Formula & Symmetry & Case & Theory & Remark & Surface energy per unit area [J/m^2] \\
\hline
epsilon-iron monosilicide & P213, #198 & (001) surface, slab thickness = 11.1 Å & MACE-MPA-0 (machine-learned potential) & - & 2.09 \\
HfZr3 & P-6m2, #187 & (11-20) surface, slab thickness = 4.8 Å & DFT-r2SCAN & doubtful: it includes the strain energy of another functional's geometry & 1.77 \\
ScGaAlN3 & P3m1, #156 & (11-20) surface, slab thickness = 6.4 Å & DFT-PBE & doubtful: it includes the strain energy of another functional's geometry & 1.53 \\
W3Ge2Si4 & C2/m, #12 & (010) surface, slab thickness = 4.6 Å & PET-MAD-S 1.6 (machine-learned potential) & - & 1.99 \\
rutile magnesium fluoride & P42/mnm, #136 & (100) surface, slab thickness = 7.0 Å & SevenNet-0 (machine-learned potential) & - & 0.68 \\
HfTiSi2 & P21/m, #11 & (010) surface, slab thickness = 3.7 Å & DFT-PBE & - & 1.94 \\
PtNiSi2 & Pmn21 & (100) surface, 5.2 Å film & DFT-r2SCAN & - & 1.71 \\
MoGeSi & I4mm, #107 & (110) surface, slab thickness = 4.6 Å & DFT-PBE & doubtful: it includes the strain energy of another functional's geometry & 1.83 \\
NaCl-type tin monotelluride & - & (110) surface, slab thickness = 4.5 Å & DFT-r2SCAN & - & 0.17 \\
ZrSiO4 & I41/amd & (110) surface, 7.0 Å film & DFT-PBEsol & - & 1.27 \\
delafossite silver gallium oxide & R-3m, #166 & (11-20) surface, slab thickness = 4.5 Å & DFT-r2SCAN & - & 1.19 \\
In2NP & P3m1 & (11-20) surface, 3.8 Å film & PET-OMat-S (machine-learned potential) & - & 0.37 \\